First-principles data

1. antimony telluride, Sb primary knock-on atom (PKA), tetradymite, 140-atom cell, T = 0 K, lattice relaxed with r2SCAN+rVV10, knock-on atom with 6 Te neighbours, launched along [-1 0.13 0.87 0.07], 18° from pointing straight at a bonded neighbour, 0.9 Å miss distance from the Te atom 2.8 Å ahead, one MD trajectory, recoil energy 32.6 eV: r2SCAN molecular dynamics distance of the struck atom from its site (at 864.06 fs) 3.99 Å, distance of the struck atom from its site (at 1291.56 fs) 3.86 Å
2. AlSb [F-43m], recoiling Al atom, bonded to 4 Sb, 144-atom cell at 0 K, kicked along [-1 1 0.2], 43° from pointing at a bonded neighbour, on a line that passes 0.6 Å from the Al atom 4.3 Å ahead, one trajectory after a recoil of 9.95 eV: r2SCAN molecular dynamics distance of the struck atom from its site (at 3.98 fs) 0.33 Å, distance of the struck atom from its site (at 5.35 fs) 0.45 Å, distance of the struck atom from its site (at 8.15 fs) 0.67 Å, distance of the struck atom from its site (at 11.1 fs) 0.89 Å, distance of the struck atom from its site (at 15.92 fs) 1.22 Å, distance of the struck atom from its site (at 24.42 fs) 1.73 Å
3. GaN [P63mc], recoiling N atom, wurtzite structure, bonded to 4 Ga, 192-atom cell at 0 K, kicked along [-1 0.57 0.43 0.55], 33° from pointing at a bonded neighbour, on a line that passes 1.1 Å from the Ga atom 1.6 Å ahead, one trajectory after a recoil of 17.2 eV: r2SCAN molecular dynamics distance of the struck atom from its site (at 2.92 fs) 0.44 Å, distance of the struck atom from its site (at 3.66 fs) 0.54 Å, distance of the struck atom from its site (at 5.16 fs) 0.74 Å, distance of the struck atom from its site (at 7.64 fs) 0.98 Å, distance of the struck atom from its site (at 11.81 fs) 1.30 Å, distance of the struck atom from its site (at 17.48 fs) 1.70 Å
4. Si3N4, recoiling N atom, β-Si3N4 structure, on a threefold axis, bonded to 3 Si, 182-atom cell at 0 K, kicked about 3° off [10-10], 6° from pointing at a bonded neighbour, on a line that passes 0.2 Å from the Si atom 1.7 Å ahead, one trajectory after a recoil of 46.9 eV: r2SCAN molecular dynamics distance of the struck atom from its site (at 2.66 fs) 0.64 Å, distance of the struck atom from its site (at 3.6 fs) 0.79 Å, distance of the struck atom from its site (at 5.36 fs) 0.85 Å, distance of the struck atom from its site (at 8.2 fs) 0.68 Å, distance of the struck atom from its site (at 12.1 fs) 0.57 Å, distance of the struck atom from its site (at 17.09 fs) 0.58 Å